Compound & Space group & System & Theory & Remark & Result \\
\hline
Co6IrTa & P4/mmm & - & r2SCAN & - & density of states within about 0.4 eV of the Fermi level 0.857 states/eV per atom; spin polarisation near the Fermi level -53.07 %; largest spin moment on one atom 1.853 μB \\
selenium & Pm-3m & P(Se), on 1 of 32 sublattice sites & PBEsol+D3(BJ) & doubtful: it includes the strain energy of another functional's geometry & substitution energy 0.34 eV \\
Cu5Pt2 & C2/c & - & PET-OMat-S (machine-learned potential) & - & shear modulus (Hill average) 44.90 GPa; Young's modulus (Hill average) 123.7 GPa; Poisson's ratio (Hill average) 0.377; longitudinal speed of sound in a polycrystal 4.205 km/s; transverse speed of sound in a polycrystal 1.868 km/s; elastic Debye temperature 266.6 K \\
SnGaCu & R-3m & (11-20) slab, film 10.7 angstroms in thickness & HISS & doubtful & density of states within about 0.2 eV of the Fermi level 0.272 states/eV per atom \\
AlW5 & C2/m & - & HISS & - & calculated band gap 0.00 eV \\
FeMn2As & F-43m & - & PBEsol+SOC & - & density of states within about 0.2 eV of the Fermi level 0.778 states/eV per atom; largest spin moment on one atom 2.620 μB; largest orbital moment on one atom, in size 0.015 μB \\
Ga4ZnIr & I4/mcm & neutral Zn(Ga), periodic cell with 24 atoms & TM & - & density of states within about 0.4 eV of the Fermi level 0.420 states/eV per atom \\
NbSe2I2 & - & neutral v(Nb) in a sheet, periodic cell with 30 atoms & r2SCAN & - & work function 5.29 eV \\
Cs2TlMnCl6 & Fm-3m & (110) surface, 11.2 Å film & PBEsol & - & density of states within about 0.2 eV of the Fermi level 0.212 states/eV per atom; spin polarisation near the Fermi level 100 %; largest spin moment on one atom 4.138 μB \\
CrNbCN & R3m & (11-20) surface, 9.2 Å film & r2SCAN & - & density of states within about 0.2 eV of the Fermi level 0.265 states/eV per atom; spin polarisation near the Fermi level -8.50 %; largest spin moment on one atom 2.722 μB \\
SnPdS4 & C2/m & neutral S(Sn), periodic cell with 36 atoms & r2SCAN+D3(BJ) & - & calculated widest gap near the Fermi level 0.686 eV; calculated gap between filled and empty levels 0.686 eV \\
manganese aluminum boride & P4/mbm & Re(Mn), on 1 of 12 sublattice sites & PBEsol+DMFT & - & largest lasting moment of a d shell in the paramagnet 0.702 μB; largest instantaneous moment of a d shell 1.922 μB \\
GaFeRuHf & F-43m & (110) slab, film 4.3 angstroms in thickness & SOGGA & - & calculated band gap 0.00 eV \\
Ga3PdSc4 & Pmm2 & neutral v(Ga) (site 3 of 3), periodic cell with 32 atoms & GAM & - & density of states within about 0.4 eV of the Fermi level 0.926 states/eV per atom \\
Al2Ni2PtCo & P4mm & Ru(Co), on 1 of 4 sublattice sites & HISS & - & density of states within about 0.4 eV of the Fermi level 0.300 states/eV per atom; spin polarisation near the Fermi level 1.26 %; net spin moment of the cell 6.473 μB; largest spin moment on one atom 1.933 μB \\
beta-tungsten monoboride & Cmcm & P(B), x_P = 25% & r2SCAN+SOC & - & density of states within about 0.4 eV of the Fermi level 0.400 states/eV per atom \\
indium vanadate-V & - & Hg(In), on 1 of 4 sublattice sites & SOGGA11 & doubtful: it includes the strain energy of another functional's geometry & substitution energy 4.26 eV \\
Sn2SrAs2 & R-3m & - & PET-MAD-S 1.6 (machine-learned potential) & - & formation energy -0.62 eV per atom \\
Al4Pt3MnY2 & P-4m2 & neutral v(Pt) (5-fold site), relative to the pure elements, supercell of 30 atoms & vdW-DF2 & doubtful: it includes the strain energy of another functional's geometry & formation energy 2.91 eV \\
Cu4PdTa & F-43m & - & r2SCAN+SOC & - & density of states within about 0.4 eV of the Fermi level 0.449 states/eV per atom \\
Ni4Zr3Sb2As2 & Fmm2 & neutral v(As), relative to the pure elements, supercell of 33 atoms & MACE-MPA-0 (machine-learned potential) & - & formation energy 4.19 eV \\
InAu8 & C2/m & (100) slab, film 17.2 angstroms in thickness & HSE06 & - & calculated band gap 0.00 eV \\
BiIrP & P2_1/c & (001) slab, film 8.8 angstroms in thickness & r2SCAN & - & mean distance to the nearest neighbour 2.411 Å; distance between the film's outermost nuclei 7.562 Å; shortest distance between two atoms 2.225 Å \\
V3MnGa2C2 & P3m1 & - & PBEsol & - & elastic constant C13 128.4 GPa; elastic constant C33 313.9 GPa; elastic constant C44 140.5 GPa; largest spin moment on one atom 1.457 μB; Poisson's ratio (Hill average) 0.232 \\